First-principles data

According to DFT-PBE, a sheet of ZrSSe has an ionization potential (IP) of 5.71 eV.

At the DFT-PBE level, a sheet of InGaSSe (+0.75% biaxial strain in its plane) (remark: doubtful) shows an ionization potential (IP) of 6.14 eV.

At the DFT (LDA) level, a 2D slab of zirconium disulfide (+4% uniaxial strain along a shortest lattice vector, other dimensions held) shows an ionization potential (IP) of 6.52 eV.

According to DFT (r2SCAN), a sheet of GeSb2STe3 (-1.6% uniaxial strain along a shortest lattice vector) (remark: doubtful) has an ionization potential (IP) of 4.43 eV.